molybdenum hydride (MoH2) (space group Fm-3m) by r2SCAN => electron-phonon coupling constant λ 0.956, 300 K electron mean free path 2.835 nm
InAlPAs (space group Pmm2), -0.5% biaxial strain in the (001) plane by PBEsol+D3(BJ) (remark: doubtful) => effective mass of electrons 0.10 mₑ
ordered In0.5Al0.5P (space group P3m1) by PBEsol => formation energy -0.36 eV per atom
Sr4SO3 (space group Pm-3m) by HSEsol => calculated E_gap 3.89 eV